Relaxed structures from a DFT study of the reaction N-TaCl4* + N2H4 → N-TaCl3(NHNH2)* + HCl (co-reactant's ligand exchange; following N-H* + TaCl5 → N-TaCl4* + HCl; the grafted Ta is bonded to one N of the surface; one surface proton has also moved) on β-Si3N4(0001) with 6.0 NH2 and 6.0 NH per nm²

They can include metastable forms, forms that only their symmetry keeps from distorting, and reference structures, such as a clean host or a free molecule. Many lattices were held, and may come from another functional. Learned potentials proposed many of the starting structures, and made any amorphous part.

A slab (4 Cl, 44 H, 69 N, 45 Si and 1 Ta atoms), relaxed in r2SCAN+rVV10 with the first 60 atoms held:
163
Lattice="13.1581 0 0 -6.5791 11.3953 0 0 0 25" pbc="T T F"
H 10.907 0.976 6
H 6.859 1.361 6
H 1.971 1.461 6
H 4.328 4.775 6
H 0.28 5.159 6
H 8.55 5.26 6
H -2.251 8.573 6
H 6.859 8.958 6
H 1.971 9.058 6
H 4.546 1.866 6.36
H -0.657 2.727 6.36
H 9.269 3.005 6.359
H -2.033 5.664 6.36
H 5.922 6.525 6.36
H 2.689 6.803 6.359
H 4.546 9.463 6.36
H -0.657 10.323 6.36
H -3.89 10.602 6.359
N 8.772 0 7.197
Si 10.487 0.212 7.197
Si 7.731 1.379 7.197
Si 1.52 2.207 7.197
N -0.203 2.392 7.197
N 4.609 2.426 7.197
N 8.752 2.779 7.197
N 2.193 3.798 7.197
Si 3.908 4.011 7.197
Si 1.152 5.177 7.197
Si 8.099 6.006 7.197
N -1.97 6.225 7.197
N 6.376 6.191 7.197
N 2.173 6.577 7.197
N -4.386 7.597 7.197
Si -2.672 7.809 7.197
Si 7.731 8.975 7.197
Si 1.52 9.804 7.197
N -0.203 9.989 7.197
N 4.609 10.023 7.197
N -4.406 10.375 7.197
N 4.386 0 8.649
N 10.985 1.02 8.649
N 1.97 1.372 8.649
N 6.783 1.406 8.649
Si 5.059 1.591 8.649
Si -1.152 2.42 8.649
Si 9.251 3.586 8.649
N -2.193 3.799 8.649
N 4.406 4.818 8.649
N 0.203 5.205 8.649
N 8.549 5.171 8.649
Si -1.52 5.389 8.649
Si 5.427 6.218 8.649
Si 2.672 7.384 8.649
N 4.386 7.597 8.649
N -2.173 8.617 8.649
N 1.97 8.969 8.649
N 6.782 9.003 8.649
Si 5.059 9.188 8.649
Si -1.152 10.017 8.649
Si -3.908 11.183 8.649
Si 10.492 0.201 10.105
Si 7.739 1.389 10.103
Si 1.504 2.205 10.101
N -0.22 2.396 10.095
N 4.618 2.418 10.095
N 8.763 2.789 10.092
N 2.188 3.799 10.127
Si 3.91 3.998 10.097
Si 1.153 5.181 10.099
Si 8.091 6.007 10.101
N -1.962 6.214 10.09
N 6.363 6.186 10.091
N 2.189 6.582 10.104
N -4.385 7.599 10.124
Si -2.666 7.801 10.102
Si 7.741 8.99 10.102
Si 1.5 9.807 10.103
N -0.22 9.987 10.096
N 4.613 10.006 10.098
N -4.399 10.394 10.094
N 2.193 11.39 10.126
N 4.382 4.824 11.549
N 8.535 5.174 11.55
Si 2.703 7.432 11.513
N 4.386 0.006 11.643
N 10.991 0.998 11.557
N 1.957 1.384 11.554
N 6.796 1.424 11.551
Si 5.082 1.589 11.556
Si -1.167 2.404 11.558
Si 9.242 3.597 11.558
N 10.964 3.797 11.643
N 0.21 5.239 11.555
Si -1.525 5.388 11.554
Si 5.431 6.202 11.553
N 4.4 7.598 11.648
N -2.168 8.603 11.551
N 1.938 8.959 11.568
N 6.801 9.02 11.554
Si 5.09 9.197 11.563
Si -1.167 10.008 11.56
Si -3.911 11.203 11.558
N -0.148 2.429 12.928
N 4.578 2.465 12.936
N 8.744 2.729 12.937
N 6.429 6.215 12.933
N -2.024 6.256 12.932
N -0.163 10.017 12.937
N 4.559 10.053 12.936
N -4.408 10.335 12.938
Si 10.474 0.233 13.033
Si 7.713 1.368 13.029
Si 1.543 2.208 13.021
Si 3.91 4.021 13.013
Si 1.084 5.098 13.026
Si 8.126 6.007 13.018
N 2.192 6.554 13.013
Si -2.683 7.835 13.022
Si 7.732 8.966 13.023
Si 1.526 9.828 13.032
N 8.77 0.007 13.137
N 2.198 3.815 13.151
N -4.386 7.599 13.156
H 3.053 6.274 13.543
H 4.2 1.835 13.645
H 9.488 2.696 13.637
H -2.459 5.628 13.612
H 6.102 6.917 13.601
H 1.8 7.29 13.642
H -3.654 10.289 13.626
H -0.517 10.666 13.642
H -0.538 3.002 13.674
H 4.316 9.44 13.711
N 10.897 1.12 14.44
N 6.723 1.271 14.423
N 2.117 1.412 14.43
N 4.285 5.011 14.364
N 0.124 5.139 14.427
N 8.696 5.187 14.419
N -2.27 8.743 14.418
N 1.945 8.939 14.447
N 6.743 8.869 14.418
H 5.241 5.285 14.533
H -0.592 5.853 14.481
H 1.823 0.46 14.596
H 11.878 1.252 14.643
H 6.093 2.028 14.641
H 8.383 4.242 14.591
H -1.298 8.918 14.635
H 6.099 9.604 14.666
H 3.767 4.883 15.223
H 7.167 8.479 15.249
H 10.396 0.822 15.272
H 7.175 0.904 15.255
H 2.101 1.959 15.281
H 0.638 5.089 15.3
H 8.707 5.732 15.271
H -2.759 8.474 15.262
Ta 2.09 8.861 16.233
Cl 2.27 6.526 16.688
Cl 4.41 8.964 16.66
Cl 2.042 11.147 16.866
Cl -0.121 8.721 17.022

A slab (4 Cl, 44 H, 69 N, 45 Si and 1 Ta atoms), relaxed in r2SCAN+rVV10 with the first 60 atoms held:
163
Lattice="13.1581 0 0 -6.5791 11.3953 0 0 0 25" pbc="T T F"
H 10.907 0.976 6
H 6.859 1.361 6
H 1.971 1.461 6
H 4.328 4.775 6
H 0.28 5.159 6
H 8.55 5.26 6
H -2.251 8.573 6
H 6.859 8.958 6
H 1.971 9.058 6
H 4.546 1.866 6.36
H -0.657 2.727 6.36
H 9.269 3.005 6.359
H -2.033 5.664 6.36
H 5.922 6.525 6.36
H 2.689 6.803 6.359
H 4.546 9.463 6.36
H -0.657 10.323 6.36
H -3.89 10.602 6.359
N 8.772 0 7.197
Si 10.487 0.212 7.197
Si 7.731 1.379 7.197
Si 1.52 2.207 7.197
N -0.203 2.392 7.197
N 4.609 2.426 7.197
N 8.752 2.779 7.197
N 2.193 3.798 7.197
Si 3.908 4.011 7.197
Si 1.152 5.177 7.197
Si 8.099 6.006 7.197
N -1.97 6.225 7.197
N 6.376 6.191 7.197
N 2.173 6.577 7.197
N -4.386 7.597 7.197
Si -2.672 7.809 7.197
Si 7.731 8.975 7.197
Si 1.52 9.804 7.197
N -0.203 9.989 7.197
N 4.609 10.023 7.197
N -4.406 10.375 7.197
N 4.386 0 8.649
N 10.985 1.02 8.649
N 1.97 1.372 8.649
N 6.783 1.406 8.649
Si 5.059 1.591 8.649
Si -1.152 2.42 8.649
Si 9.251 3.586 8.649
N -2.193 3.799 8.649
N 4.406 4.818 8.649
N 0.203 5.205 8.649
N 8.549 5.171 8.649
Si -1.52 5.389 8.649
Si 5.427 6.218 8.649
Si 2.672 7.384 8.649
N 4.386 7.597 8.649
N -2.173 8.617 8.649
N 1.97 8.969 8.649
N 6.782 9.003 8.649
Si 5.059 9.188 8.649
Si -1.152 10.017 8.649
Si -3.908 11.183 8.649
N 8.777 0.002 10.126
Si 10.494 0.194 10.103
Si 7.738 1.388 10.105
Si 1.515 2.207 10.099
N -0.216 2.403 10.104
N 4.614 2.411 10.095
N 8.765 2.79 10.098
N 2.195 3.794 10.126
Si 3.917 3.998 10.101
Si 1.161 5.186 10.097
Si 8.081 6.008 10.102
N -1.96 6.215 10.091
N 6.357 6.187 10.094
N 2.176 6.588 10.095
N 8.771 7.596 10.122
Si -2.668 7.802 10.101
Si 7.735 8.984 10.102
Si 1.506 9.805 10.104
N -0.218 9.993 10.092
N 4.62 10.01 10.095
N -4.401 10.388 10.09
Si -1.209 2.423 11.512
N 0.21 5.183 11.549
N 4.387 0 11.643
N 11.009 0.996 11.568
N 1.936 1.361 11.556
N 6.798 1.421 11.557
Si 5.081 1.585 11.558
Si 9.228 3.608 11.563
N 10.957 3.81 11.647
N 4.4 4.802 11.554
N 8.526 5.179 11.554
Si -1.508 5.401 11.553
Si 5.411 6.205 11.557
Si 2.662 7.405 11.556
N 4.381 7.594 11.642
N -2.169 8.602 11.55
N 1.948 8.972 11.551
N 6.792 9.015 11.551
Si 5.075 9.179 11.56
Si -1.158 10.004 11.558
Si -3.905 11.179 11.554
N 4.549 2.455 12.927
N 8.752 2.72 12.935
N 6.41 6.207 12.937
N -2.018 6.257 12.933
N 2.157 6.53 12.936
N -0.157 10.007 12.938
N 4.564 10.044 12.937
N -4.405 10.312 12.932
Si 10.462 0.206 13.031
Si 7.72 1.357 13.033
Si 1.622 2.189 13.027
N -0.193 2.42 13.013
Si 3.895 4.03 13.022
Si 1.141 5.175 13.013
Si 8.105 6.011 13.023
Si -2.687 7.831 13.018
Si 7.714 8.952 13.022
Si 1.537 9.794 13.029
N 2.188 11.389 13.138
N 2.176 3.795 13.151
N 8.77 7.595 13.155
H -0.382 3.306 13.542
H -0.634 1.713 13.642
H -2.463 5.624 13.601
H 2.891 6.518 13.645
H 6.072 6.882 13.627
H 4.18 9.412 13.642
H -3.643 10.249 13.612
H -0.5 10.667 13.637
H 4.25 1.831 13.675
H 9.402 2.818 13.711
N 11.023 1.014 14.445
N 2.064 1.335 14.427
N 6.742 1.283 14.442
N 4.3 4.922 14.432
N 0.098 5.005 14.364
N 8.679 5.203 14.419
N -2.262 8.735 14.419
N 6.721 8.856 14.417
N 2.116 8.985 14.424
H 1.806 0.357 14.478
H -0.618 5.696 14.535
H 6.138 2.067 14.647
H 5.271 5.142 14.601
H 1.776 8.061 14.642
H -1.287 8.936 14.592
H 6.086 9.611 14.636
H 8.365 4.278 14.667
H 0.468 4.619 15.223
H 8.809 5.765 15.249
H 7.252 0.997 15.273
H 1.849 1.803 15.301
H 3.831 4.637 15.281
H -2.74 8.472 15.271
H 7.198 8.564 15.261
H 2.208 9.56 15.255
Ta 11.016 1.178 16.231
Cl -0.216 2.508 16.687
Cl 9.759 3.132 16.652
Cl 2.487 11.383 16.87
Cl 5.673 10.732 17.012

A slab (4 Cl, 44 H, 69 N, 45 Si and 1 Ta atoms), relaxed in r2SCAN+rVV10 with the first 60 atoms held:
163
Lattice="13.1581 0 0 -6.5791 11.3953 0 0 0 25" pbc="T T F"
H 10.907 0.976 6
H 6.859 1.361 6
H 1.971 1.461 6
H 4.328 4.775 6
H 0.28 5.159 6
H 8.55 5.26 6
H -2.251 8.573 6
H 6.859 8.958 6
H 1.971 9.058 6
H 4.546 1.866 6.36
H -0.657 2.727 6.36
H 9.269 3.005 6.359
H -2.033 5.664 6.36
H 5.922 6.525 6.36
H 2.689 6.803 6.359
H 4.546 9.463 6.36
H -0.657 10.323 6.36
H -3.89 10.602 6.359
N 8.772 0 7.197
Si 10.487 0.212 7.197
Si 7.731 1.379 7.197
Si 1.52 2.207 7.197
N -0.203 2.392 7.197
N 4.609 2.426 7.197
N 8.752 2.779 7.197
N 2.193 3.798 7.197
Si 3.908 4.011 7.197
Si 1.152 5.177 7.197
Si 8.099 6.006 7.197
N -1.97 6.225 7.197
N 6.376 6.191 7.197
N 2.173 6.577 7.197
N -4.386 7.597 7.197
Si -2.672 7.809 7.197
Si 7.731 8.975 7.197
Si 1.52 9.804 7.197
N -0.203 9.989 7.197
N 4.609 10.023 7.197
N -4.406 10.375 7.197
N 4.386 0 8.649
N 10.985 1.02 8.649
N 1.97 1.372 8.649
N 6.783 1.406 8.649
Si 5.059 1.591 8.649
Si -1.152 2.42 8.649
Si 9.251 3.586 8.649
N -2.193 3.799 8.649
N 4.406 4.818 8.649
N 0.203 5.205 8.649
N 8.549 5.171 8.649
Si -1.52 5.389 8.649
Si 5.427 6.218 8.649
Si 2.672 7.384 8.649
N 4.386 7.597 8.649
N -2.173 8.617 8.649
N 1.97 8.969 8.649
N 6.782 9.003 8.649
Si 5.059 9.188 8.649
Si -1.152 10.017 8.649
Si -3.908 11.183 8.649
N 8.776 0 10.135
Si 10.494 0.196 10.097
Si 7.738 1.389 10.103
Si 1.508 2.207 10.101
N -0.219 2.398 10.098
N 4.618 2.411 10.094
N 8.763 2.79 10.097
N 2.193 3.796 10.128
Si 3.915 3.997 10.101
Si 1.16 5.188 10.099
Si 8.083 6.007 10.103
N -1.963 6.213 10.092
N 6.358 6.186 10.095
N 2.177 6.592 10.094
N -4.387 7.597 10.129
Si -2.666 7.8 10.102
Si 7.738 8.986 10.103
Si 1.504 9.804 10.104
N -0.219 9.991 10.093
N 4.621 10.009 10.096
N -4.4 10.389 10.093
Si -1.177 2.422 11.539
N 4.382 0.001 11.642
N 11.005 0.997 11.558
N 1.925 1.366 11.559
N 6.799 1.418 11.556
Si 5.077 1.586 11.557
Si 9.238 3.606 11.557
N 10.959 3.805 11.644
N 4.402 4.798 11.555
N 0.212 5.206 11.55
N 8.527 5.176 11.558
Si -1.506 5.395 11.553
Si 5.413 6.199 11.557
Si 2.667 7.405 11.554
N 4.386 7.591 11.639
N -2.167 8.599 11.555
N 1.953 8.978 11.557
N 6.796 9.015 11.557
Si 5.08 9.172 11.554
Si -1.164 10.006 11.556
Si -3.915 11.192 11.558
N 4.541 2.45 12.927
N 8.756 2.713 12.933
N 6.415 6.208 12.938
N -2.018 6.252 12.935
N 2.171 6.526 12.929
N -0.154 10.024 12.931
N 4.554 10.027 12.937
N -4.407 10.315 12.936
Si 10.47 0.191 12.995
Si 7.717 1.356 13.031
Si 1.538 2.198 13.025
N -0.205 2.425 12.99
Si 3.881 4.022 13.016
Si 1.145 5.174 13.014
Si 8.109 6.005 13.027
Si -2.683 7.827 13.022
Si 7.72 8.954 13.028
Si 1.534 9.795 13.034
N 8.783 -0.001 13.201
N 2.169 3.792 13.161
N 8.772 7.592 13.177
H -0.426 3.272 13.54
H 4.14 1.816 13.619
H -2.432 5.615 13.617
H 2.911 6.502 13.631
H 6.074 6.883 13.625
H 4.149 9.394 13.629
H -3.653 10.276 13.624
H -0.497 10.691 13.624
H 9.407 2.836 13.702
H 12.075 1.579 13.902
N 11.188 1.041 14.369
N 6.69 1.281 14.402
N 2.089 1.362 14.417
N 4.306 4.921 14.422
N 0.137 5.072 14.397
N 8.665 5.174 14.431
N -2.244 8.729 14.422
N 6.723 8.867 14.426
N 2.082 8.963 14.425
H 1.777 0.408 14.543
H 6.016 2.022 14.526
H 5.282 5.133 14.573
H -0.567 5.772 14.572
H 1.762 8.025 14.611
H -1.267 8.935 14.575
H 6.048 9.593 14.617
H 8.284 4.266 14.657
H 7.159 1.055 15.27
H 1.985 1.879 15.282
H 3.855 4.625 15.279
H 0.536 4.709 15.25
H 8.759 5.736 15.266
H -2.704 8.453 15.279
H 7.192 8.586 15.278
H 2.216 9.502 15.271
Ta 11.087 1.122 16.222
Cl -1.943 3.456 16.445
Cl 4.329 10.216 16.68
Cl 8.886 1.301 16.969
Cl 0.072 1.019 17.114

A slab (4 Cl, 44 H, 69 N, 45 Si and 1 Ta atoms), relaxed in r2SCAN+rVV10 with the first 60 atoms held:
163
Lattice="13.1581 0 0 -6.5791 11.3953 0 0 0 27.5" pbc="T T F"
H 10.907 0.976 6
H 6.859 1.361 6
H 1.971 1.461 6
H 4.328 4.775 6
H 0.28 5.159 6
H 8.55 5.26 6
H -2.251 8.573 6
H 6.859 8.958 6
H 1.971 9.058 6
H 4.546 1.866 6.36
H -0.657 2.727 6.36
H 9.269 3.005 6.359
H -2.033 5.664 6.36
H 5.922 6.525 6.36
H 2.689 6.803 6.359
H 4.546 9.463 6.36
H -0.657 10.323 6.36
H -3.89 10.602 6.359
N 8.772 0 7.197
Si 10.487 0.212 7.197
Si 7.731 1.379 7.197
Si 1.52 2.207 7.197
N -0.203 2.392 7.197
N 4.609 2.426 7.197
N 8.752 2.779 7.197
N 2.193 3.798 7.197
Si 3.908 4.011 7.197
Si 1.152 5.177 7.197
Si 8.099 6.006 7.197
N -1.97 6.225 7.197
N 6.376 6.191 7.197
N 2.173 6.577 7.197
N -4.386 7.597 7.197
Si -2.672 7.809 7.197
Si 7.731 8.975 7.197
Si 1.52 9.804 7.197
N -0.203 9.989 7.197
N 4.609 10.023 7.197
N -4.406 10.375 7.197
N 4.386 0 8.649
N 10.985 1.02 8.649
N 1.97 1.372 8.649
N 6.783 1.406 8.649
Si 5.059 1.591 8.649
Si -1.152 2.42 8.649
Si 9.251 3.586 8.649
N -2.193 3.799 8.649
N 4.406 4.818 8.649
N 0.203 5.205 8.649
N 8.549 5.171 8.649
Si -1.52 5.389 8.649
Si 5.427 6.218 8.649
Si 2.672 7.384 8.649
N 4.386 7.597 8.649
N -2.173 8.617 8.649
N 1.97 8.969 8.649
N 6.782 9.003 8.649
Si 5.059 9.188 8.649
Si -1.152 10.017 8.649
Si -3.908 11.183 8.649
Si 10.492 0.201 10.105
Si 7.739 1.389 10.103
Si 1.503 2.205 10.101
N -0.22 2.396 10.095
N 4.618 2.418 10.095
N 8.763 2.789 10.092
N 2.188 3.799 10.127
Si 3.91 3.998 10.096
Si 1.154 5.181 10.098
Si 8.091 6.007 10.101
N -1.962 6.214 10.09
N 6.363 6.186 10.09
N 2.189 6.582 10.104
N -4.386 7.599 10.123
Si -2.666 7.801 10.102
Si 7.741 8.99 10.102
Si 1.5 9.807 10.103
N -0.22 9.987 10.095
N 4.613 10.006 10.098
N -4.399 10.394 10.094
N 2.193 11.39 10.125
N 4.382 4.823 11.549
N 8.535 5.174 11.549
Si 2.703 7.432 11.512
N 4.387 0.007 11.644
N 10.991 0.999 11.557
N 1.957 1.385 11.554
N 6.796 1.423 11.551
Si 5.083 1.589 11.557
Si -1.168 2.404 11.558
Si 9.242 3.597 11.558
N 10.964 3.797 11.643
N 0.21 5.239 11.555
Si -1.524 5.389 11.554
Si 5.431 6.202 11.552
N 4.4 7.598 11.647
N -2.168 8.603 11.55
N 1.937 8.959 11.568
N 6.801 9.02 11.553
Si 5.09 9.196 11.563
Si -1.167 10.008 11.56
Si -3.91 11.203 11.558
N -0.149 2.43 12.928
N 4.578 2.465 12.937
N 8.745 2.729 12.937
N 6.428 6.214 12.932
N -2.024 6.256 12.932
N -0.162 10.016 12.937
N 4.559 10.052 12.936
N -4.407 10.335 12.938
Si 10.474 0.232 13.034
Si 7.714 1.367 13.029
Si 1.542 2.208 13.021
Si 3.91 4.022 13.012
Si 1.084 5.099 13.026
Si 8.126 6.007 13.017
N 2.193 6.554 13.013
Si -2.684 7.836 13.021
Si 7.732 8.967 13.022
Si 1.526 9.828 13.032
N 8.77 0.007 13.139
N 2.198 3.815 13.15
N -4.386 7.599 13.154
H 3.055 6.272 13.542
H 4.2 1.836 13.646
H 9.488 2.697 13.637
H -2.458 5.627 13.612
H 6.102 6.916 13.6
H 1.803 7.291 13.643
H -3.652 10.288 13.625
H -0.518 10.664 13.643
H -0.539 3.003 13.674
H 4.319 9.439 13.711
N 10.899 1.116 14.442
N 6.724 1.272 14.424
N 2.113 1.41 14.43
N 4.283 5.012 14.362
N 0.125 5.141 14.428
N 8.695 5.187 14.419
N -2.271 8.742 14.418
N 1.946 8.938 14.446
N 6.745 8.87 14.418
H 5.24 5.285 14.533
H -0.59 5.855 14.483
H 1.823 0.455 14.587
H 11.879 1.248 14.646
H 6.095 2.03 14.64
H 8.381 4.243 14.591
H -1.3 8.913 14.639
H 6.102 9.605 14.669
H 3.766 4.882 15.222
H 7.169 8.477 15.247
H 10.397 0.817 15.274
H 7.175 0.904 15.255
H 2.087 1.951 15.284
H 0.641 5.09 15.3
H 8.706 5.734 15.27
H -2.764 8.472 15.26
Ta 2.091 8.859 16.233
Cl 2.283 6.527 16.69
Cl 4.412 8.976 16.654
Cl 2.029 11.141 16.877
Cl -0.122 8.703 17.015

A slab (4 Cl, 48 H, 71 N, 45 Si and 1 Ta atoms), relaxed in r2SCAN+rVV10 with the first 60 atoms held:
169
Lattice="13.1581 0 0 -6.5791 11.3953 0 0 0 27.5" pbc="T T F"
H 10.907 0.976 6
H 6.859 1.361 6
H 1.971 1.461 6
H 4.328 4.775 6
H 0.28 5.159 6
H 8.55 5.26 6
H -2.251 8.573 6
H 6.859 8.958 6
H 1.971 9.058 6
H 4.546 1.866 6.36
H -0.657 2.727 6.36
H 9.269 3.005 6.359
H -2.033 5.664 6.36
H 5.922 6.525 6.36
H 2.689 6.803 6.359
H 4.546 9.463 6.36
H -0.657 10.323 6.36
H -3.89 10.602 6.359
N 8.772 0 7.197
Si 10.487 0.212 7.197
Si 7.731 1.379 7.197
Si 1.52 2.207 7.197
N -0.203 2.392 7.197
N 4.609 2.426 7.197
N 8.752 2.779 7.197
N 2.193 3.798 7.197
Si 3.908 4.011 7.197
Si 1.152 5.177 7.197
Si 8.099 6.006 7.197
N -1.97 6.225 7.197
N 6.376 6.191 7.197
N 2.173 6.577 7.197
N -4.386 7.597 7.197
Si -2.672 7.809 7.197
Si 7.731 8.975 7.197
Si 1.52 9.804 7.197
N -0.203 9.989 7.197
N 4.609 10.023 7.197
N -4.406 10.375 7.197
N 4.386 0 8.649
N 10.985 1.02 8.649
N 1.97 1.372 8.649
N 6.783 1.406 8.649
Si 5.059 1.591 8.649
Si -1.152 2.42 8.649
Si 9.251 3.586 8.649
N -2.193 3.799 8.649
N 4.406 4.818 8.649
N 0.203 5.205 8.649
N 8.549 5.171 8.649
Si -1.52 5.389 8.649
Si 5.427 6.218 8.649
Si 2.672 7.384 8.649
N 4.386 7.597 8.649
N -2.173 8.617 8.649
N 1.97 8.969 8.649
N 6.782 9.003 8.649
Si 5.059 9.188 8.649
Si -1.152 10.017 8.649
Si -3.908 11.183 8.649
Si 10.49 0.197 10.1
Si 7.741 1.388 10.099
Si 1.507 2.211 10.098
N -0.218 2.391 10.092
N 4.614 2.414 10.086
N 8.764 2.789 10.089
N 2.19 3.803 10.129
Si 3.913 3.999 10.098
Si 1.159 5.194 10.102
Si 8.087 6.009 10.101
N -1.958 6.211 10.094
N 6.362 6.193 10.092
N 2.181 6.596 10.1
N -4.383 7.599 10.133
Si -2.661 7.797 10.106
Si 7.736 8.985 10.104
Si 1.502 9.799 10.112
N -0.222 9.985 10.097
N 4.615 10.006 10.099
N -4.404 10.389 10.093
N 2.191 11.388 10.133
N 1.953 1.383 11.549
N 6.797 1.424 11.544
Si 5.078 1.582 11.54
Si -1.166 2.398 11.547
Si 9.254 3.603 11.546
N 4.411 4.801 11.548
N 8.537 5.176 11.55
Si -3.921 11.204 11.548
N 4.376 0 11.632
N 10.98 0.998 11.552
N -2.184 3.797 11.641
N 0.221 5.238 11.562
Si -1.503 5.385 11.556
Si 5.418 6.204 11.554
Si 2.67 7.403 11.561
N -2.155 8.591 11.568
N 1.926 8.967 11.588
N 6.795 9.013 11.561
Si 5.076 9.186 11.565
Si -1.173 10.011 11.554
N 4.387 7.598 11.653
N -0.145 2.405 12.917
N 4.552 2.44 12.908
N 8.771 2.725 12.919
N -2.032 6.234 12.945
N 6.428 6.215 12.93
N -0.187 10.08 12.95
N 4.549 10.058 12.942
N -4.425 10.328 12.927
Si 10.461 0.238 13.026
Si 7.719 1.387 13.017
Si 1.548 2.208 13.017
Si 3.915 4.01 13.011
Si 1.155 5.146 13.02
Si 8.119 6.002 13.018
N 2.203 6.517 12.966
Si -2.678 7.819 13.037
Si 7.721 8.954 13.03
Si 1.499 9.828 13.049
N 8.755 0.007 13.197
N 2.208 3.797 13.175
N -4.384 7.594 13.186
H 4.207 1.809 13.628
H 9.52 2.683 13.611
H -2.547 5.607 13.572
H 3.014 6.366 13.578
H 6.074 6.873 13.625
H -0.483 10.837 13.573
H -0.565 2.959 13.656
H 4.265 9.437 13.696
H -3.725 10.399 13.659
H 1.92 7.89 14.095
N 10.914 1.17 14.405
N 2.077 1.379 14.435
N 6.705 1.386 14.392
N 4.377 4.883 14.402
N 8.696 5.167 14.411
H -0.76 5.477 14.403
N 6.734 8.891 14.439
H -1.421 9.296 14.429
H 6.078 2.163 14.541
N 0.2 5.159 14.456
N -2.173 8.62 14.48
N 1.869 8.869 14.468
H 1.679 0.474 14.642
H 11.906 1.255 14.582
H 8.39 4.216 14.567
H 5.339 5.129 14.571
H 6.096 9.642 14.658
H 0.326 4.417 15.129
H 10.442 0.858 15.247
H -2.875 8.877 15.159
H 7.1 1.038 15.254
H 2.17 1.942 15.269
H 3.846 4.767 15.251
H 8.722 5.699 15.271
H 7.144 8.499 15.275
H 0.416 6.696 15.52
H -0.671 7.866 15.74
N 0.133 7.422 16.209
Ta 1.837 8.89 16.43
Cl 3.105 6.911 16.506
Cl 0.086 10.459 16.53
Cl 3.615 10.359 16.801
N -0.441 6.643 17.296
H 0.338 6.094 17.659
H -0.608 7.315 18.045
Cl 1.501 8.605 18.801

A slab (4 Cl, 48 H, 71 N, 45 Si and 1 Ta atoms), relaxed in r2SCAN+rVV10 with the first 60 atoms held:
169
Lattice="13.1581 0 0 -6.5791 11.3953 0 0 0 27.5" pbc="T T F"
H 10.907 0.976 6
H 6.859 1.361 6
H 1.971 1.461 6
H 4.328 4.775 6
H 0.28 5.159 6
H 8.55 5.26 6
H -2.251 8.573 6
H 6.859 8.958 6
H 1.971 9.058 6
H 4.546 1.866 6.36
H -0.657 2.727 6.36
H 9.269 3.005 6.359
H -2.033 5.664 6.36
H 5.922 6.525 6.36
H 2.689 6.803 6.359
H 4.546 9.463 6.36
H -0.657 10.323 6.36
H -3.89 10.602 6.359
N 8.772 0 7.197
Si 10.487 0.212 7.197
Si 7.731 1.379 7.197
Si 1.52 2.207 7.197
N -0.203 2.392 7.197
N 4.609 2.426 7.197
N 8.752 2.779 7.197
N 2.193 3.798 7.197
Si 3.908 4.011 7.197
Si 1.152 5.177 7.197
Si 8.099 6.006 7.197
N -1.97 6.225 7.197
N 6.376 6.191 7.197
N 2.173 6.577 7.197
N -4.386 7.597 7.197
Si -2.672 7.809 7.197
Si 7.731 8.975 7.197
Si 1.52 9.804 7.197
N -0.203 9.989 7.197
N 4.609 10.023 7.197
N -4.406 10.375 7.197
N 4.386 0 8.649
N 10.985 1.02 8.649
N 1.97 1.372 8.649
N 6.783 1.406 8.649
Si 5.059 1.591 8.649
Si -1.152 2.42 8.649
Si 9.251 3.586 8.649
N -2.193 3.799 8.649
N 4.406 4.818 8.649
N 0.203 5.205 8.649
N 8.549 5.171 8.649
Si -1.52 5.389 8.649
Si 5.427 6.218 8.649
Si 2.672 7.384 8.649
N 4.386 7.597 8.649
N -2.173 8.617 8.649
N 1.97 8.969 8.649
N 6.782 9.003 8.649
Si 5.059 9.188 8.649
Si -1.152 10.017 8.649
Si -3.908 11.183 8.649
Si 10.495 0.198 10.107
Si 7.74 1.383 10.099
Si 1.51 2.206 10.103
N -0.217 2.403 10.101
N 4.614 2.411 10.09
N 8.763 2.786 10.09
N 2.191 3.802 10.133
Si 3.917 3.995 10.102
Si 1.162 5.189 10.085
Si 8.085 6.01 10.099
N -1.962 6.214 10.095
N 6.36 6.185 10.094
N 2.176 6.592 10.097
N -4.383 7.599 10.125
Si -2.665 7.804 10.103
Si 7.737 8.988 10.103
Si 1.507 9.801 10.11
N -0.216 9.987 10.092
N 4.617 10.006 10.1
N -4.401 10.391 10.093
N 2.196 11.39 10.126
N 6.798 1.424 11.545
Si 5.08 1.58 11.547
Si 9.237 3.596 11.549
N 0.206 5.217 11.544
N 8.539 5.174 11.547
Si -1.524 5.383 11.549
N 10.99 1 11.566
N 1.964 1.384 11.555
Si -1.168 2.408 11.557
N 10.956 3.8 11.64
N 4.407 4.789 11.557
Si 5.416 6.193 11.558
Si 2.672 7.407 11.553
N 4.386 7.586 11.648
N -2.147 8.592 11.558
N 1.94 8.966 11.576
N 6.794 9.005 11.553
Si 5.079 9.175 11.561
Si -1.155 10.01 11.557
Si -3.913 11.198 11.556
N -2.194 11.391 11.637
N -0.157 2.448 12.938
N 4.563 2.438 12.923
N 8.749 2.728 12.934
Si 1.205 5.12 12.928
N 6.421 6.198 12.936
N 2.194 6.501 12.944
N 4.564 10.036 12.942
N -0.157 10.058 12.944
N -4.42 10.322 12.927
Si 10.476 0.209 13.031
Si 7.714 1.367 13.022
Si 1.532 2.183 13.035
Si 3.926 4.007 13.036
Si 8.11 6 13.009
N -2.007 6.238 12.974
Si -2.69 7.841 13.024
Si 7.723 8.95 13.022
N 8.776 7.58 13.141
Si 1.538 9.819 13.054
N 8.772 0.011 13.152
N 2.202 3.776 13.185
H 4.215 1.805 13.64
H -2.583 5.618 13.559
H 2.991 6.38 13.581
H 6.087 6.88 13.622
H -3.679 10.277 13.629
H -0.455 10.811 13.573
H 9.466 2.754 13.655
H 4.253 9.421 13.694
H -0.723 2.306 13.773
H -0.672 5.9 14.115
H 1.919 7.925 14.178
N 6.698 1.29 14.398
N 2.038 1.365 14.447
N 4.358 4.887 14.42
N 8.71 5.186 14.413
N 0.139 5.295 14.407
N -2.278 8.781 14.388
N 6.762 8.833 14.427
H -1.414 9.302 14.373
N 10.998 1.046 14.463
N 1.977 8.918 14.461
H 1.78 0.403 14.612
H 6.068 2.055 14.587
H 8.351 4.262 14.613
H 5.306 5.182 14.59
H -0.241 4.401 14.714
H 6.032 9.48 14.68
H 11.893 0.716 14.815
H 7.129 0.93 15.243
H 10.329 0.902 15.219
H 3.773 4.935 15.242
H 0.695 5.715 15.184
H 2.141 1.897 15.299
H 8.71 5.756 15.251
H 7.183 8.437 15.255
H -2.532 8.5 15.329
H -0.293 8.357 15.403
N 0.064 8.504 16.341
Cl 2.243 6.39 16.47
Ta 2.018 8.885 16.463
Cl 2.059 11.251 16.609
Cl 4.418 8.833 16.702
N -0.964 8.11 17.239
H -0.798 7.131 17.488
H -0.79 8.618 18.103
Cl 1.659 8.801 18.814
